First-principles data

nitrided SiO2 on Si0.75Ge0.25(110) strained to Si, O atom (bonded to 2 Si at 1.61 to 1.68 Å with an angle of 148°; 3.4 Å from the defect's centre; 0.5 Å into the amorphous SiO2 from the interface) at a Si dangling bond (backed by two Si and one Ge) (charge -1; 0.6 Å into the Si0.75Ge0.25 from the interface) in a stack | HSE06 ΔSCF (remark: atoms' shifts narrowly missed their lab check; one small model of the interface) | O 1s core-level shift relative to the same atom in the defect-free structure: -0.57 eV
chlorinated monoclinic HfO2(-111) surface at a Cl coverage of 9.2 nm⁻², reaction Hf(NH2)4* → Hf vacancy + Hf(NH2)4(g) at a top Hf atom (originally bonded to 4 O and 3 Cl), periodic surface cell, 1.31 nm² in area | r2SCAN+rVV10 (remark: not checked against measurements; includes the strain of a crowded layer; may include a rearrangement of the surface) | E_des(etch product): 4.63 eV
wurtzite ZnO alloyed with Li and In at 25% and 25% of the cation sites, respectively, cell and ions relaxed to zero stress, single Zn24Li12In12O48 SQS cell | HSE06 on r2SCAN+rVV10 geometries (remark: this method missed its lab check) | calculated VBM–CBM gap (counting any defect levels): 2.01 eV
α-cristobalite SiO2(101) with 4.9 single silanols per nm², band of the bend of OH bonded to Hf and Si (mixed with the Si-O stretch of OH bonded to Si; bend of OH bonded to Si; the higher in wavenumber of 2 such; 2 modes per cell) at the reacting site before the step Hf-O-H* + ZnEt2 → Hf-O-ZnEt* + C2H6 (earlier: HfCl4 binds at O-H and loses Cl as HCl, then H2O replaces the grafted group's Cl with OH, releasing HCl (three times)), 1.6 nm² cell | rev-vdW-DF2 (remark: not checked against measurements) | IR intensity per cell from the dynamic dipole normal to the surface: 16 km/mol
a-InGaZnO4 (6.9 OH/nm²), band of the Mo-O stretch of O bonded to Mo (the lower in wavenumber of 2 such; one mode per cell) at the reacting site after the step O-H* + O-MoO2Cl* → (O)2MoO2* + HCl (earlier: MoO2Cl2 binds at O-H and loses Cl as HCl), computational cell 1.2 nm² in area | rev-vdW-DF2 (remark: one small patch, and a learned potential made the glass; the product may have lower forms) | avg. bond length (stretching bonds): 1.742 Å
Al(CH3)I2 adsorbed on Al/Cu-terminated η2-CuAl(001) (axes b < c < a) | RPBE//rev-vdW-DF2 (remark: the same calculation in rev-vdW-DF2 missed its lab check on binding energies) | G_ads (harmonic), 10 Pa, 200 °C: 0.09 eV | G_ads (harmonic), 10 Pa, 300 °C: 0.37 eV | G_ads (harmonic), 10 Pa, 400 °C: 0.64 eV
C at an interstitial site of the asymmetric (1 -5 5)/(-7 -1 1) grain boundary (Σ17, 61.9°) in fluorite CoSi2, ML-potential energy ranking 14 of 107 (1 = lowest energy), solute loading 0.99 atoms per nm² | PBEsol (remark: not checked against measurements) | solute segregation energy with respect to its preferred site in bulk CoSi2 (negative = favourable): 0.12 eV
surface-bound CH3C(CH2)CH2 on aluminum-terminated Ni2Al3(10-11) | RPBE//rev-vdW-DF2 (remark: the same calculation in rev-vdW-DF2 missed its lab check) | ΔE_form (ref. CH4(g) and H2(g)): 3.34 eV
CH3NCH2(ads) on Mo3Si(110) with Si termination and a precoverage of 11.8 Si/nm², slab area 1.35 × 10⁻¹⁴ cm² per cell | optB88-vdW//rev-vdW-DF2 (remark: the same calculation in rev-vdW-DF2 missed its lab check on clean surfaces) | adsorption energy (negative values indicate binding): -1.83 eV | change in adsorption energy relative to the clean surface (positive = weaker binding): -0.17 eV
amorphous phase of In-Ga-Zn-O with 3:2:1 cation stoichiometry, Ga atom (bonded to 5 O; 3.38 Å from the defect) at an O vacancy (charge +2; the missing O was bonded to 3 In and 1 Zn; nearest metals In at 2.3 Å, In at 2.3 Å, Zn at 2.5 Å, In at 2.5 Å and Ga at 3.4 Å) | r2SCAN (remark: such values missed their lab check; a learned potential made the glass; includes a lasting rearrangement of the glass) | C_Q (e²qQ/h) of ⁷¹Ga: -12.9 MHz | quadrupolar asymmetry: 0.80
reaction Al(CH3CH(CH2)CH3)2(CH2CHCH2)* → Al(CH3CH(CH2)CH3)(CH2CHCH2)* + CH3CH(CH2)CH3* on Al-terminated NiAl(100) | RPBE//rev-vdW-DF2 (remark: this method puts whole depositions too far uphill) | energy change of the surface reaction, each species adsorbed on its own: -0.96 eV
3C-carborundum [F-43m], B replacing Si, M_tot = 1 μ_B at q = 0, M_tot = 0 μ_B at q = -1 | r2SCAN (remark: from an extrapolated curve; such values missed their lab check) | Franck–Condon shift dFC in charge state 0, from the geometry of charge state -1: 0.54 eV | Huang–Rhys S of the final charge state 0 after a vertical transition at the geometry of charge state -1: 13